DFT results

Formula; Functional; Remark; E_ads (vs. isolated atom, negative = bound) [eV]
lone ruthenium adatom on a pseudomorphic Cu monolayer film on Rh(111); RPBE; "the same calculation in r2SCAN+rVV10 missed its lab check on metal adatoms; the adatom is metastable, as it's lower once it enters or rearranges the surface; it's partly embedded in the top layer; functionals disagree on its spin; the added element's arrangement is assumed"; -3.116
a single Ru adatom on two layers of pseudomorphic Ta on W(110); GGA-PBEsol; "the same calculation in r2SCAN+rVV10 missed its lab check on metal adatoms; the added element's arrangement is assumed"; -7.440
a single Ru adatom on one layer of pseudomorphic Cu on Ru(0001); GGA-PBEsol; "the same calculation in r2SCAN+rVV10 missed its lab check on metal adatoms; the adatom is metastable, as it's lower once it enters or rearranges the surface; it's partly embedded in the top layer; the added element's arrangement is assumed"; -5.091
Mg_1 on Mo(110); GGA-PBEsol; the same calculation in r2SCAN+rVV10 missed its lab check on metal adatoms; -2.198
a single Mo adatom on Cu(100) with a quarter monolayer of C; r2SCAN+rVV10; "this method missed its lab check on metal adatoms; the adatom is metastable, as it's lower once it enters or rearranges the surface; the added element's arrangement is assumed"; -3.575
a single Mo adatom on Ta(110) with Cr in a quarter of its top layer; r2SCAN+rVV10; "this method missed its lab check on metal adatoms; the added element's arrangement is assumed"; -5.068
a single Mo adatom on fcc Co(111); RPBE; the same calculation in r2SCAN+rVV10 missed its lab check on metal adatoms; -3.524
single nitrogen adatom on a bare GaN(10-10) surface; rev-vdW-DF2; "not checked against measurements; the adatom is metastable, as it's lower once it enters or rearranges the surface"; -2.851
single Hf adatom on the Hf(0001) surface; RPBE; "the same calculation in r2SCAN+rVV10 missed its lab check on metal adatoms; the slab's magnetism may be an artefact"; -4.487
single cobalt adatom on a bare TiN(100) surface; rev-vdW-DF2; "the same calculation in r2SCAN+rVV10 missed its lab check on metal adatoms; functionals disagree on its spin"; -2.702
Ru_1 on Ir(100); GGA-PBEsol; the same calculation in r2SCAN+rVV10 missed its lab check on metal adatoms; -6.823